DFT results

WC gives In₅PdZr (P4/mmm, tetragonal) a density of states within about 0.2 eV of the Fermi level of 0.449 states/eV per atom. PBEsol predicts that NiCaSi₃ (I4mm, tetragonal) has a density of states within about 0.2 eV of the Fermi level of 0.289 states/eV per atom, a shear modulus (Hill average) of 56.01 GPa, a Young's modulus (Hill average) of 142.9 GPa, an elastic constant C11 of 157.8 GPa, an elastic constant C12 of 70.63 GPa and an elastic constant C13 of 79.08 GPa. HSE06 gives InAu₂Ca (Fm-3m, cubic) a density of states within about 0.2 eV of the Fermi level of 0.317 states/eV per atom and a mean Fermi velocity of 11.95 10⁵ m/s. LDA gives K6Hg3O (C2/m) a density of states within about 0.2 eV of the Fermi level of 0.530 states/eV per atom. LDA gives InAgTi₄N₂ (P-6m2, hexagonal) a density of states within about 0.2 eV of the Fermi level of 0.570 states/eV per atom. HSE06 gives MoZrN₂ (Pmmn, orthorhombic) a density of states within about 0.2 eV of the Fermi level of 0.426 states/eV per atom. r2SCAN predicts that Ca2RuN2 (I4/mmm) (remark: doubtful) has a density of states within about 0.2 eV of the Fermi level of 0.427 states/eV per atom. HISS predicts that YSr₂ (I4/mmm, tetragonal) (remark: doubtful: the average over energy may be far from the value at the Fermi level itself, and can even change the other way) has a density of states within about 0.2 eV of the Fermi level of 1.401 states/eV per atom. r2SCAN predicts that LiCu2Sb2 (I4/mmm) has a density of states within about 0.2 eV of the Fermi level of 0.215 states/eV per atom. rev-vdW-DF2 predicts that Sc2TiZn3 (Cmmm) has a density of states within about 0.2 eV of the Fermi level of 0.965 states/eV per atom, a spin polarisation near the Fermi level of -7.14 % and a largest spin moment on one atom of 0.495 μB. HISS+SOC gives rock-salt HfC ((111)-plane biaxial strain: +3%) a density of states within about 0.2 eV of the Fermi level of 0.094 states/eV per atom, an energy relative to the unstrained cell of 39.47 meV/atom and a mean in-plane stress, positive in tension of 16.31 GPa. PBEsol gives CoRhMo₂ (Pmmm, orthorhombic) ([001] axis strained by +3.6%, remaining dimensions unchanged) a density of states within about 0.2 eV of the Fermi level of 0.686 states/eV per atom, a mean Fermi velocity of 4.385 10⁵ m/s, an energy relative to the unstrained cell of 27.36 meV/atom and a uniaxial stress, positive in tension of 17.00 GPa. LDA+SOC gives YCu2Al3 (P6/mmm) a density of states within about 0.2 eV of the Fermi level of 0.266 states/eV per atom. MS-PBEl gives Ni2SnSb (R-3m) a density of states within about 0.2 eV of the Fermi level of 0.629 states/eV per atom and a mean Fermi velocity of 7.386 10⁵ m/s. rMS-RPBEl predicts that Cu₂AgNi₂Pd (Cmmm, orthorhombic) has a density of states within about 0.2 eV of the Fermi level of 0.726 states/eV per atom, a spin polarisation near the Fermi level of -58.88 % and a largest spin moment on one atom of 0.579 μB. LAK predicts that AgRhMg₄ (P4/mmm, tetragonal) (under an applied pressure of 1.5 GPa) has a density of states within about 0.2 eV of the Fermi level of 0.267 states/eV per atom. BEEF-vdW predicts that MoV (Pm-3m, cubic) has a density of states within about 0.2 eV of the Fermi level of 0.715 states/eV per atom, a mean Fermi velocity of 6.440 10⁵ m/s, a shear modulus (Hill average) of 71.19 GPa, a Young's modulus (Hill average) of 192.9 GPa, an elastic constant C11 of 372.2 GPa and an elastic constant C12 of 146.5 GPa. LDA+SOC gives NiFe₅ (P4/mmm, tetragonal) (-3% axial strain in the [001] direction) (remark: not the ground state) a density of states within about 0.2 eV of the Fermi level of 1.200 states/eV per atom, a largest spin moment on one atom of 2.373 μB and a largest orbital moment on one atom, in size of 0.070 μB. HSE06 gives ZrIn3 (I4/mmm) (+2.4% biaxial strain in the (001) plane) a density of states within about 0.2 eV of the Fermi level of 0.345 states/eV per atom, a mean Fermi velocity of 6.920 10⁵ m/s, an energy relative to the unstrained cell of 14.53 meV/atom and a mean in-plane stress, positive in tension of 4.206 GPa. r2SCAN predicts that Cu₂CaP₂ (P-3m1, trigonal) has a density of states within about 0.2 eV of the Fermi level of 0.661 states/eV per atom. r2SCAN+SOC gives AlGaZn₄ (Pmmm, orthorhombic) a density of states within about 0.2 eV of the Fermi level of 0.265 states/eV per atom. SCAN+rVV10 gives NiTiSrAs₂ (I-4m2, tetragonal) a density of states within about 0.2 eV of the Fermi level of 0.175 states/eV per atom. r2SCAN+rVV10 gives Sn₃CdO₄ (Amm2, orthorhombic) ((001)-plane biaxial strain: +2%, cell clamped out of plane) a density of states within about 0.2 eV of the Fermi level of 0.030 states/eV per atom. PBEsol predicts that HfAs (P4/nmm, tetragonal) has a density of states within about 0.2 eV of the Fermi level of 0.436 states/eV per atom, a mean Fermi velocity of 6.377 10⁵ m/s, a Drude plasma energy (mean over directions) of 5.252 eV, a Drude plasma energy (in the basal plane) of 5.937 eV, a Drude plasma energy (along c) of 3.499 eV and a resistivity times mean free path, ρλ (mean over directions) of 12.41 10⁻¹⁶ Ω m². LAK gives Cu₂Pt₃Ca (P6/mmm, hexagonal) (remark: doubtful) a density of states within about 0.2 eV of the Fermi level of 0.439 states/eV per atom. WC predicts that InScDy₂O (P4/mmm, tetragonal) (remark: doubtful) has a density of states within about 0.2 eV of the Fermi level of 6.188 states/eV per atom. rSCAN gives Al₂Pd₄YLa (P-6m2, hexagonal) a density of states within about 0.2 eV of the Fermi level of 0.509 states/eV per atom. HSE06 gives CoNiAgIr (Pmm2) a density of states within about 0.2 eV of the Fermi level of 0.329 states/eV per atom, a spin polarisation near the Fermi level of -17.06 % and a largest spin moment on one atom of 2.355 μB. HSE06+D3(BJ) predicts that 3R-TaS₂ has a density of states within about 0.2 eV of the Fermi level of 0.586 states/eV per atom and a mean Fermi velocity of 3.486 10⁵ m/s. HSE06 gives RuHf₂Zr (P4mm, tetragonal) a density of states within about 0.2 eV of the Fermi level of 0.818 states/eV per atom, a mean Fermi velocity of 4.049 10⁵ m/s, a shear modulus (Hill average) of 72.78 GPa, a Young's modulus (Hill average) of 184.9 GPa, an elastic constant C11 of 272.8 GPa and an elastic constant C12 of 67.44 GPa. SCAN+rVV10 predicts that TaZr₃C₄ (Cmmm, orthorhombic) has a density of states within about 0.2 eV of the Fermi level of 0.196 states/eV per atom. HLE17 gives Al₂CuMo₃ (P2/m, monoclinic) a density of states within about 0.2 eV of the Fermi level of 0.574 states/eV per atom.